In-doped polar orthorhombic ZrO2 (Pca2₁) with In on 6.25% of cation sites and charge-compensating vacancies on 1.56% of O sites, zero stress, single Zr30In2O63 SQS, single domain, axis 1 ∥ long axis, axis 3 ∥ P (fluorite reference)
functional: DFT (LDA)
remark: not checked against measurements
33 component of the piezoelectric stress tensor e: -1.48 C m⁻²
31 component of the piezoelectric stress tensor e: -0.98 C m⁻²
32 component of the piezoelectric stress tensor e: -1.45 C m⁻²
15 component of the piezoelectric stress tensor e: -0.07 C m⁻²
24 component of the piezoelectric stress tensor e: 0.75 C m⁻²

bare m-HfO2(001) surface, surface Hf atom (bonded to 5 O, and to N of the adsorbate; 0.8 Å below the adsorbate-free surface's top heavy atom) beside intact adsorbed aniline, areal coverage of 0.95 per square nanometer
functional: r2SCAN ΔSCF on r2SCAN+rVV10 geometries
remark: its lab check passed, but had no case like this; the surface is metastable, as it has a lower form; less sure for a transition metal in a compound
hafnium 4f7/2 core-electron binding energy shift (ΔCEBE) from the same level in the substrate: -0.05 eV
initial-state part of BE(Hf 4f7/2) − BE(substrate Hf 4f7/2): -0.10 eV
relaxation contribution to the Hf 4f7/2 chemical shift with respect to the substrate peak: 0.05 eV

polar orthorhombic (Pca21) ZrO2 with Ni on 3.12% of the cation sites and compensating vacancies on 1.56% of the O sites, stress-free, one quasi-random Zr31NiO63 cell, uniform polarization reversal through the tetragonal structure
functional: HSE06 on r2SCAN+rVV10 geometries
remark: not checked against measurements; probably an upper bound
switching barrier E_b: 37.8 meV per formula unit

bare (110) face of tungsten, reaction [C2H5S]* + Hf(NMe2)4 → NMe2* + [C2H5S]Hf(NMe2)3 (Hf(NMe2)4 = tetrakis(dimethylamido)hafnium) at a full inhibitor layer of ethanethiol (bound by EtSH → C2H5S* + ½ H2; 6.1 per nm²), 1.48 nm² supercell, gas pressure 10 Pa
functional: transition-state theory on r2SCAN+rVV10
remark: not checked against measurements; from a constrained structure, not a true saddle; with estimated vibrations
lg(A/s⁻¹) for the forward reaction of the adsorbed reactant, T = 250 °C: 8.5
base-10 logarithm of the unimolecular rate constant from the adsorbed state in s⁻¹ at 250 °C: -36.5

reaction Co(cyclo[C(CHCH3)CHCHCHCH])(EtCp)* → Co(EtCp)* + cyclo[C(CHCH3)CHCHCHCH]* on Si-terminated CoSi2(111)
functional: rev-vdW-DF2
remark: this method puts whole depositions too far uphill
energy of reaction with all species adsorbed separately: -1.44 eV

the fcc Ir(111) / 4 atomic planes of fcc Rh(111) / fcc Ir(111) junction, listed from the bottom up, strained by up to 0.8%, close-packed rows parallel, the two leads aligned
functional: DFT (r2SCAN)
remark: an idealized interface
lower iridium net Bader charge per unit area: -0.5 e/nm²
σ_Bader(Rh): 1.1 e/nm²
net Bader charge per unit area of the upper Ir: -0.5 e/nm²

gaseous Fe(C6H6), name: (benzene)iron
functional: ωB97M-V//ωB97X-D3(BJ)
remark: not checked against measurements; a ground state's spin is unsure; spin-contaminated
vertical detachment energy (VDE) of the anion: 0.24 eV

amorphous indium gallium zinc oxide with an atomic ratio of In:Ga:Zn = 3:1:2, O atom (bonded to 3 In and 1 Zn; 2.99 Å from the defect) at an O vacancy holding one H (charge -1; as H on metal; the missing O was bonded to 2 In, 1 Ga and 1 Zn; nearest metals Ga at 1.9 Å, Zn at 1.9 Å, In at 2.1 Å, In at 2.3 Å and In at 3.7 Å)
functional: LAK on r2SCAN geometries
remark: such values missed their lab check; a learned potential made the glass; metals trap two of the electrons, and in HSE06 such forms are almost never as stable as charge +1
¹⁷O QCC (C_Q): 1.90 MHz

Si–Os pair (neutral atoms, isolated), lowest unrestricted SCF solution located
functional: scalar-relativistic PBE0
remark: unlike r2SCAN's
N_α − N_β at R = 0.6 Å: 0.00

free-standing SnO2 in the rutile structure (P42/mnm, (101) slab, thickness = 6 cation layers), 1 O replaced by NH on each surface per 27 Å² cell
functional: r2SCAN+rVV10
remark: the same calculation in HSE06 missed its lab check; sensitive to the arrangement of H; the k-mesh can miss a band edge
ionisation energy I from bulk E_v (mean of top and bottom faces): 6.80 eV

amorphous In-Ga-Zn oxide (In:Ga:Zn = 1:4:1), Ga atom (bonded to 5 O; to 6 O without the defect; 2.36 Å from the defect) at interstitial H (charge -1; as a hydroxyl; nearest metals Ga at 2.4 Å, Ga at 2.5 Å, Ga at 2.9 Å, In at 3.1 Å and Ga at 3.3 Å)
functional: LAK on r2SCAN geometries
remark: such values missed their lab check; a learned potential made the glass; metals trap two of the electrons, and in HSE06 such forms are almost never as stable as charge +1
NQCC C_Q for Ga-71: 22.9 MHz

R-type MoSe2 homobilayer switching from AbA BcB to AbA CaC stacking by interlayer sliding, +1% in-plane biaxial strain, sites labeled bottom to top, uppercase for anions and lowercase for cations
functional: DFT (LDA)
remark: not checked against measurements
monolayer C11^2D: 115.3 N/m
monolayer C12^2D: 24.7 N/m

gas-phase reaction SiH3OCH(CH3)2 → CH3C(CH3)O + SiH4
functional: RPBE//PBE0-D3(BJ)
remark: not checked against measurements
ΔH_rxn at 298 K: 84.0 kJ/mol

ZnO, Cu–vacancy complex (CuZn–VO), charge +1, atom: O with 1 Cu at 1.88 Å and 3 Zn at 1.93 to 1.98 Å, 1.9 Å from the defect
functional: DFT (r2SCAN)
ground-state Bader charge of O: -1.24 e
O Bader charge variation ΔQ with respect to the perfect lattice: 0.03 e

substitutional W on the Mo site at the (112)[1-10] symmetric tilt grain boundary of C11b MoSi2, boundary loaded with 1.22 solute atoms per nm²
functional: LAK + Landauer transport
remark: the same calculation in r2SCAN missed its lab check on pure metals' clean boundaries; the solute hardly binds there; the solute's site lies off the boundary plane; may not be converged; sensitive to the cell, as the crystal has few channels
Δγ_GB (specific resistance change from the clean GB): 0.1 fΩ m²
RA product: 16.4 fΩ m²
average reflection probability R: 65.7 %
Landauer conductance per unit area: 0.03992 ×10¹⁵ S/m²

amorphous Ta2O5 with 4.7 OH per nm², reaction pyridine → C5H5N(H)* (in which the surface's O-H bond parts, with what it took from the surface in brackets), 1.27 nm² cell, gas at 10 Pa
functional: transition-state theory on HSE06-D3(BJ)//r2SCAN+rVV10
remark: r2SCAN+rVV10 missed its lab check on sticking probabilities; from a constrained structure, not a true saddle; one patch of a glass that a learned potential made; the product isn't quite the equation's; the slab has a lower form; with estimated vibrations
common logarithm of the rate coefficient for the reverse process (per second) at 250 °C: 12.5